Calculated properties

Task: estimate the PBEsol result for SnMgBr6 [P312, trigonal] (remark: without LO-TO splitting).
Answer: highest-frequency Γ mode without LO–TO splitting 212 1/cm